Relaxed structures from a DFT study of these cases, among others:
- the reaction 1/2 O2(g) → O(surface) on initially bare ZrN(100), after adsorbing 1.2 O per nm²
- the reaction O(g) → O(surface) on initially bare ZrN(100), after adsorbing 1.2 O per nm²
- the reaction H2O(g) → O(surface) + H2(g) on initially bare ZrN(100), after adsorbing 1.2 O per nm²
- the removal of one surface atom as ZrO(g) on initially bare ZrN(100), after adsorbing 1.2 O per nm²
- the removal of one surface atom as NO(g) on initially bare ZrN(100), after adsorbing 1.2 O per nm²
- the removal of one surface atom as Zr(g) on bare ZrN(100)
- the reaction 1/2 O2(g) → O(surface) on initially bare ZrN(100), after adsorbing 2.4 O per nm²
- the reaction O(g) → O(surface) on initially bare ZrN(100), after adsorbing 2.4 O per nm²

They can include metastable forms and reference structures, such as a clean host or a free molecule. Learned potentials proposed many of the starting structures, and made any amorphous part.

The surface at one coverage (32 N, 1 O and 32 Zr atoms), relaxed in r2SCAN+rVV10 with the first 32 atoms held:
65
Lattice="9.1544 0 0 0 9.1544 0 0 0 26" pbc="T T F"
N 0 0 2
Zr 2.289 0 2
N 4.577 0 2
Zr 6.866 0 2
Zr 0 2.289 2
N 2.289 2.289 2
Zr 4.577 2.289 2
N 6.866 2.289 2
N 0 4.577 2
Zr 2.289 4.577 2
N 4.577 4.577 2
Zr 6.866 4.577 2
Zr 0 6.866 2
N 2.289 6.866 2
Zr 4.577 6.866 2
N 6.866 6.866 2
Zr 0 0 4.289
N 2.289 0 4.289
Zr 4.577 0 4.289
N 6.866 0 4.289
N 0 2.289 4.289
Zr 2.289 2.289 4.289
N 4.577 2.289 4.289
Zr 6.866 2.289 4.289
Zr 0 4.577 4.289
N 2.289 4.577 4.289
Zr 4.577 4.577 4.289
N 6.866 4.577 4.289
N 0 6.866 4.289
Zr 2.289 6.866 4.289
N 4.577 6.866 4.289
Zr 6.866 6.866 4.289
Zr 0.005 2.289 6.575
N 2.289 2.289 6.639
Zr 4.572 2.289 6.575
N 6.866 2.289 6.596
N 0.004 4.581 6.615
Zr 2.289 4.624 6.568
N 4.574 4.581 6.615
Zr 6.866 4.582 6.575
Zr 0.047 6.866 6.568
N 2.289 6.866 6.586
Zr 4.53 6.866 6.567
N 6.866 6.866 6.639
Zr 2.289 9.108 6.567
Zr 6.866 9.149 6.574
N 0.004 9.151 6.615
N 4.574 9.151 6.615
N 2.288 0.024 8.843
Zr 4.589 0.012 8.77
Zr 9.143 0.012 8.77
Zr 2.288 2.289 8.784
Zr 6.866 2.289 8.766
N 2.288 4.553 8.843
Zr 4.589 4.566 8.77
Zr 9.142 4.566 8.77
N 4.601 6.866 8.843
Zr 6.866 6.866 8.784
N 9.13 6.866 8.843
N 0.014 2.289 8.917
N 4.564 2.289 8.917
N 6.866 4.591 8.917
N 6.866 9.141 8.916
Zr 2.289 6.866 9.352
O 2.291 6.868 11.134

A gas (1 O and 1 Zr atoms, net moment 2 μB), relaxed in r2SCAN+rVV10:
2
pbc="F F F"
Zr 0.044 0.027 -0.861
O -0.044 -0.027 0.861

The surface at one coverage (32 N, 2 O and 32 Zr atoms), relaxed in r2SCAN+rVV10 with the first 32 atoms held:
66
Lattice="9.1544 0 0 0 9.1544 0 0 0 26" pbc="T T F"
N 0 0 2
Zr 2.289 0 2
N 4.577 0 2
Zr 6.866 0 2
Zr 0 2.289 2
N 2.289 2.289 2
Zr 4.577 2.289 2
N 6.866 2.289 2
N 0 4.577 2
Zr 2.289 4.577 2
N 4.577 4.577 2
Zr 6.866 4.577 2
Zr 0 6.866 2
N 2.289 6.866 2
Zr 4.577 6.866 2
N 6.866 6.866 2
Zr 0 0 4.289
N 2.289 0 4.289
Zr 4.577 0 4.289
N 6.866 0 4.289
N 0 2.289 4.289
Zr 2.289 2.289 4.289
N 4.577 2.289 4.289
Zr 6.866 2.289 4.289
Zr 0 4.577 4.289
N 2.289 4.577 4.289
Zr 4.577 4.577 4.289
N 6.866 4.577 4.289
N 0 6.866 4.289
Zr 2.289 6.866 4.289
N 4.577 6.866 4.289
Zr 6.866 6.866 4.289
Zr 9.103 2.289 6.537
Zr 2.262 0.003 6.566
N 4.582 0.005 6.629
Zr 6.891 0.068 6.582
N 2.296 2.289 6.636
Zr 4.646 2.289 6.585
N 6.875 2.289 6.564
Zr 6.891 4.51 6.582
Zr 2.262 4.574 6.565
N 4.582 4.573 6.629
N 2.279 6.866 6.607
Zr 4.57 6.866 6.573
N 6.86 6.866 6.626
Zr 9.144 6.866 6.568
N 0 4.585 6.692
N 0 9.146 6.692
N 0.062 2.289 8.673
N 6.793 4.661 8.75
Zr 4.589 0.042 8.769
Zr 2.299 2.288 8.768
Zr 4.589 4.535 8.769
Zr 2.324 6.866 8.772
Zr 6.81 6.866 8.767
N 6.793 9.07 8.75
N 2.282 0.01 8.9
N 4.548 2.289 8.92
N 2.282 4.567 8.9
N 4.593 6.866 8.91
N 9.137 6.866 8.899
Zr 0.004 4.619 9.034
Zr 0.004 9.112 9.034
Zr 7.468 2.288 9.809
O 8.38 0.788 10.704
O 8.381 3.788 10.704

The surface at one coverage (32 N, 4 O and 32 Zr atoms), relaxed in r2SCAN+rVV10 with the first 32 atoms held:
68
Lattice="9.1544 0 0 0 9.1544 0 0 0 26" pbc="T T F"
N 0 0 2
Zr 2.289 0 2
N 4.577 0 2
Zr 6.866 0 2
Zr 0 2.289 2
N 2.289 2.289 2
Zr 4.577 2.289 2
N 6.866 2.289 2
N 0 4.577 2
Zr 2.289 4.577 2
N 4.577 4.577 2
Zr 6.866 4.577 2
Zr 0 6.866 2
N 2.289 6.866 2
Zr 4.577 6.866 2
N 6.866 6.866 2
Zr 0 0 4.289
N 2.289 0 4.289
Zr 4.577 0 4.289
N 6.866 0 4.289
N 0 2.289 4.289
Zr 2.289 2.289 4.289
N 4.577 2.289 4.289
Zr 6.866 2.289 4.289
Zr 0 4.577 4.289
N 2.289 4.577 4.289
Zr 4.577 4.577 4.289
N 6.866 4.577 4.289
N 0 6.866 4.289
Zr 2.289 6.866 4.289
N 4.577 6.866 4.289
Zr 6.866 6.866 4.289
N 0 0 6.571
Zr 6.926 0.06 6.57
Zr 9.094 2.228 6.57
Zr 4.637 2.349 6.57
N 6.866 2.289 6.571
Zr 6.806 4.517 6.57
Zr 2.349 4.637 6.57
N 4.577 4.577 6.571
Zr 4.517 6.806 6.57
Zr 0.06 6.926 6.57
N 2.289 6.866 6.571
Zr 2.228 9.094 6.57
N 4.577 0 6.666
N 2.289 2.289 6.666
N 0 4.577 6.666
N 6.866 6.866 6.666
Zr 4.577 0 8.75
Zr 2.288 2.289 8.75
Zr 0 4.577 8.75
Zr 6.866 6.866 8.75
N 2.401 0.112 8.822
N 4.465 2.176 8.823
N 0.113 2.401 8.822
N 2.176 4.465 8.823
N 6.978 4.69 8.822
N 9.042 6.753 8.823
N 4.69 6.978 8.822
N 6.753 9.042 8.823
Zr 8.01 1.144 9.877
Zr 5.722 3.433 9.877
Zr 3.433 5.722 9.877
Zr 1.145 8.01 9.877
O -0.001 -0.001 10.975
O 6.865 2.288 10.975
O 4.577 4.577 10.975
O 2.288 6.865 10.975

The surface at one coverage (32 N, 6 O and 32 Zr atoms), relaxed in r2SCAN+rVV10 with the first 32 atoms held:
70
Lattice="9.1544 0 0 0 9.1544 0 0 0 26" pbc="T T F"
N 0 0 2
Zr 2.289 0 2
N 4.577 0 2
Zr 6.866 0 2
Zr 0 2.289 2
N 2.289 2.289 2
Zr 4.577 2.289 2
N 6.866 2.289 2
N 0 4.577 2
Zr 2.289 4.577 2
N 4.577 4.577 2
Zr 6.866 4.577 2
Zr 0 6.866 2
N 2.289 6.866 2
Zr 4.577 6.866 2
N 6.866 6.866 2
Zr 0 0 4.289
N 2.289 0 4.289
Zr 4.577 0 4.289
N 6.866 0 4.289
N 0 2.289 4.289
Zr 2.289 2.289 4.289
N 4.577 2.289 4.289
Zr 6.866 2.289 4.289
Zr 0 4.577 4.289
N 2.289 4.577 4.289
Zr 4.577 4.577 4.289
N 6.866 4.577 4.289
N 0 6.866 4.289
Zr 2.289 6.866 4.289
N 4.577 6.866 4.289
Zr 6.866 6.866 4.289
N 4.615 0.038 6.494
N 2.251 6.828 6.494
Zr 4.545 6.898 6.548
Zr 2.321 9.122 6.548
N 6.898 2.321 6.571
N 9.122 4.545 6.571
Zr 6.88 0.06 6.65
N 2.326 2.25 6.672
Zr 4.638 2.303 6.65
Zr 9.153 2.29 6.745
Zr 2.228 4.563 6.65
N 4.54 4.616 6.672
Zr 6.868 4.575 6.746
Zr 9.14 6.806 6.651
N 6.828 6.903 6.671
N 0.038 9.117 6.671
N 4.564 6.879 8.608
N 2.302 9.141 8.608
N 7.104 0.011 8.753
N 4.588 2.528 8.753
N 2.278 4.338 8.753
N 8.916 6.855 8.754
N 0.231 2.057 8.904
N 6.635 4.808 8.904
Zr 2.524 2.052 9.063
Zr 4.342 4.814 9.064
Zr 6.628 7.102 9.065
Zr 0.238 8.919 9.064
Zr 8.01 3.433 9.81
Zr 5.646 1.069 9.968
Zr 1.22 5.797 9.968
Zr 3.433 8.01 10.095
O 3.616 0.93 10.601
O 3.25 5.935 10.601
O 1.359 7.827 10.602
O 5.508 8.193 10.602
O 6.859 2.282 10.907
O 0.007 4.584 10.907

The surface at one coverage (32 N, 8 O and 32 Zr atoms), relaxed in r2SCAN+rVV10 with the first 32 atoms held:
72
Lattice="9.1544 0 0 0 9.1544 0 0 0 26" pbc="T T F"
N 0 0 2
Zr 2.289 0 2
N 4.577 0 2
Zr 6.866 0 2
Zr 0 2.289 2
N 2.289 2.289 2
Zr 4.577 2.289 2
N 6.866 2.289 2
N 0 4.577 2
Zr 2.289 4.577 2
N 4.577 4.577 2
Zr 6.866 4.577 2
Zr 0 6.866 2
N 2.289 6.866 2
Zr 4.577 6.866 2
N 6.866 6.866 2
Zr 0 0 4.289
N 2.289 0 4.289
Zr 4.577 0 4.289
N 6.866 0 4.289
N 0 2.289 4.289
Zr 2.289 2.289 4.289
N 4.577 2.289 4.289
Zr 6.866 2.289 4.289
Zr 0 4.577 4.289
N 2.289 4.577 4.289
Zr 4.577 4.577 4.289
N 6.866 4.577 4.289
N 0 6.866 4.289
Zr 2.289 6.866 4.289
N 4.577 6.866 4.289
Zr 6.866 6.866 4.289
N 4.629 0.029 6.438
N 2.332 2.33 6.435
N 0.035 4.621 6.436
N 6.821 2.273 6.53
N 4.552 4.545 6.471
N 2.264 6.843 6.484
N 6.887 6.907 6.451
N 9.129 9.104 6.513
Zr 2.287 4.575 6.735
Zr 6.864 9.152 6.656
Zr 0.036 2.314 6.838
Zr 4.559 2.28 6.755
Zr 9.15 6.845 6.769
Zr 6.835 4.622 6.92
Zr 2.32 9.135 6.881
Zr 4.586 6.875 7.06
N 1.263 1.17 8.566
N 8.092 3.535 8.59
N 5.721 5.82 8.627
N 3.6 8.067 8.624
O 7.068 0.197 8.71
N 4.621 2.171 8.825
N 2.231 4.508 8.809
N 9.03 6.894 8.836
Zr 6.759 2.199 9.45
Zr 9.08 9.031 9.464
Zr 3.144 0.601 9.925
Zr 0.783 3.136 9.945
Zr 4.024 3.915 9.917
Zr 7.553 5.431 9.985
Zr 1.598 6.251 9.978
Zr 4.962 7.233 10.201
O 8.49 1.617 10.521
O 6.083 3.797 10.559
O 1.527 8.384 10.567
O 2.68 2.6 10.756
N 0.314 4.928 10.816
O 3.604 5.851 10.8
O 6.769 6.881 11.009
O 4.551 9.033 11.035

The surface at one coverage (32 N, 12 O and 32 Zr atoms), relaxed in r2SCAN+rVV10 with the first 32 atoms held:
76
Lattice="9.1544 0 0 0 9.1544 0 0 0 26" pbc="T T F"
N 0 0 2
Zr 2.289 0 2
N 4.577 0 2
Zr 6.866 0 2
Zr 0 2.289 2
N 2.289 2.289 2
Zr 4.577 2.289 2
N 6.866 2.289 2
N 0 4.577 2
Zr 2.289 4.577 2
N 4.577 4.577 2
Zr 6.866 4.577 2
Zr 0 6.866 2
N 2.289 6.866 2
Zr 4.577 6.866 2
N 6.866 6.866 2
Zr 0 0 4.289
N 2.289 0 4.289
Zr 4.577 0 4.289
N 6.866 0 4.289
N 0 2.289 4.289
Zr 2.289 2.289 4.289
N 4.577 2.289 4.289
Zr 6.866 2.289 4.289
Zr 0 4.577 4.289
N 2.289 4.577 4.289
Zr 4.577 4.577 4.289
N 6.866 4.577 4.289
N 0 6.866 4.289
Zr 2.289 6.866 4.289
N 4.577 6.866 4.289
Zr 6.866 6.866 4.289
N 6.565 1.988 6.182
N 4.431 4.399 6.275
N 2.101 6.678 6.271
N 8.976 9.008 6.275
N 4.653 0.076 6.437
N 2.445 2.398 6.393
N 0.197 4.774 6.353
N 6.975 7.022 6.393
Zr 6.956 0.121 7.032
Zr 4.698 2.378 7.032
Zr 2.376 4.638 7.05
Zr 0.061 6.953 7.05
Zr 1.04 1.162 7.476
Zr 5.739 5.617 7.476
Zr 3.314 7.892 7.469
N 8.363 1.794 7.996
N 6.371 3.785 7.996
Zr 8.5 3.923 8.078
N 3.822 6.024 8.244
N 1.446 8.399 8.244
N 1.546 4.016 8.856
N 8.593 6.123 8.856
N 4.44 2.165 9.119
N 6.742 9.017 9.119
O 3.716 8.293 9.466
O 1.163 1.437 9.668
O 6.014 5.74 9.668
Zr 8.155 1.31 9.995
Zr 5.887 3.578 9.995
O 8.102 3.525 10.151
Zr 2.636 2.82 10.339
Zr 4.106 6.337 10.321
Zr 7.397 7.213 10.339
Zr 1.759 8.683 10.321
Zr 5.023 0.446 10.413
Zr 0.566 5.144 10.67
O 2.071 6.649 10.84
O 4.144 4.323 10.851
O 8.9 8.721 10.851
O 6.392 1.815 11.072
O 3.118 0.88 11.248
O 5.457 7.695 11.248
O 1.499 3.718 11.658
O 8.295 6.077 11.658

The surface at one coverage (32 N, 16 O and 32 Zr atoms), relaxed in r2SCAN+rVV10 with the first 32 atoms held:
80
Lattice="9.1544 0 0 0 9.1544 0 0 0 26" pbc="T T F"
N 0 0 2
Zr 2.289 0 2
N 4.577 0 2
Zr 6.866 0 2
Zr 0 2.289 2
N 2.289 2.289 2
Zr 4.577 2.289 2
N 6.866 2.289 2
N 0 4.577 2
Zr 2.289 4.577 2
N 4.577 4.577 2
Zr 6.866 4.577 2
Zr 0 6.866 2
N 2.289 6.866 2
Zr 4.577 6.866 2
N 6.866 6.866 2
Zr 0 0 4.289
N 2.289 0 4.289
Zr 4.577 0 4.289
N 6.866 0 4.289
N 0 2.289 4.289
Zr 2.289 2.289 4.289
N 4.577 2.289 4.289
Zr 6.866 2.289 4.289
Zr 0 4.577 4.289
N 2.289 4.577 4.289
Zr 4.577 4.577 4.289
N 6.866 4.577 4.289
N 0 6.866 4.289
Zr 2.289 6.866 4.289
N 4.577 6.866 4.289
Zr 6.866 6.866 4.289
N 6.859 6.718 6.325
N 2.748 6.911 6.278
N 9.135 0.024 6.384
N 4.311 0.063 6.38
N 6.941 2.406 6.437
N 9.039 4.388 6.407
N 4.871 4.994 6.378
N 2.054 1.982 6.492
Zr 9.111 2.203 6.742
N 3.879 4.295 6.941
Zr 4.91 7.244 6.898
Zr 2.032 8.798 6.997
Zr 6.896 4.541 7.325
Zr 1.545 5.422 7.275
Zr 5.465 1.336 7.557
N 4.249 3.26 7.558
Zr 8.095 7.792 7.705
N 0.975 7.232 8.107
N 6.211 8.652 8.255
Zr 2.561 2.373 8.633
O 7.907 5.863 8.569
O 0.312 2.014 8.7
N 1.913 4.367 8.926
N 5.338 5.624 8.946
N 4.487 6.514 8.922
O 2.38 0.157 9.001
O 6.879 3.551 9.208
N 4.59 1.563 9.572
O 8.505 8.749 9.748
Zr 1.183 7.667 10.145
Zr 6.415 8.849 10.319
Zr 7.748 5.078 10.465
Zr 0.031 1.58 10.639
O 2.062 2.374 10.708
Zr 1.825 4.541 10.883
O 6.739 6.946 10.866
Zr 5.52 2.874 11.014
O 0.281 6.073 10.97
Zr 4.771 6.142 11.028
O 2.693 6.532 11.028
O 3.887 4.261 11.08
Zr 3.349 0.694 11.15
O 7.154 1.425 11.179
O 9.048 3.561 11.198
O 4.655 8.295 11.294
O 1.302 0.102 11.5
O 6.275 4.631 11.77
O 4.44 1.803 12.297

The surface at one coverage (32 N, 24 O and 32 Zr atoms), relaxed in r2SCAN+rVV10 with the first 32 atoms held:
88
Lattice="9.1544 0 0 0 9.1544 0 0 0 26" pbc="T T F"
N 0 0 2
Zr 2.289 0 2
N 4.577 0 2
Zr 6.866 0 2
Zr 0 2.289 2
N 2.289 2.289 2
Zr 4.577 2.289 2
N 6.866 2.289 2
N 0 4.577 2
Zr 2.289 4.577 2
N 4.577 4.577 2
Zr 6.866 4.577 2
Zr 0 6.866 2
N 2.289 6.866 2
Zr 4.577 6.866 2
N 6.866 6.866 2
Zr 0 0 4.289
N 2.289 0 4.289
Zr 4.577 0 4.289
N 6.866 0 4.289
N 0 2.289 4.289
Zr 2.289 2.289 4.289
N 4.577 2.289 4.289
Zr 6.866 2.289 4.289
Zr 0 4.577 4.289
N 2.289 4.577 4.289
Zr 4.577 4.577 4.289
N 6.866 4.577 4.289
N 0 6.866 4.289
Zr 2.289 6.866 4.289
N 4.577 6.866 4.289
Zr 6.866 6.866 4.289
N 3.201 7.735 6.219
N 7.66 3.087 6.355
N 1.865 1.945 6.531
N 8.565 3.973 6.452
N 6.358 6.451 6.502
N 4.06 8.613 6.476
N 1.03 1.146 6.604
N 0.182 0.322 6.732
N 5.583 5.601 6.66
N 4.793 4.743 6.861
N 2.501 6.932 6.966
N 7.04 2.493 7.344
O 8.758 6.541 7.659
O 2.004 4.254 7.94
O 6.539 8.859 7.942
O 4.244 1.993 8.026
Zr 1.046 7.856 8.411
Zr 0.057 4.658 8.558
Zr 4.619 0.073 8.687
O 2.406 0.225 8.671
Zr 7.036 7.038 8.747
O 0.256 2.536 8.822
O 7.075 4.901 8.805
O 4.866 7.03 8.819
Zr 7.891 1.12 8.879
Zr 2.424 2.443 8.885
Zr 5.681 3.31 8.924
Zr 3.3 5.696 8.874
N 1.448 6.239 9.563
N 8.555 8.392 9.567
N 6.14 1.505 9.845
N 3.813 3.909 9.799
O 4.197 8.925 10.747
O 2.079 2.007 10.859
O 9.104 4.556 10.857
O 6.865 6.886 10.881
O 6.105 3.809 11.009
O 8.467 1.326 11.237
O 3.537 6.191 11.197
Zr 1.439 6.098 11.606
Zr 8.407 8.377 11.607
Zr 4.118 4.188 11.843
O 1.369 8.24 11.813
Zr 6.451 1.853 11.893
Zr 5.025 7.522 12
Zr 0.621 2.776 12.111
Zr 7.372 5.093 12.05
Zr 2.845 0.569 12.28
O 4.475 2.206 12.474
O 2.104 4.346 12.491
O 6.608 9.005 12.463
O 8.774 6.509 12.619
O 5.495 5.549 12.815
O 7.811 3.261 12.898
O 3.892 8.368 13.314
O 1.461 1.558 13.356
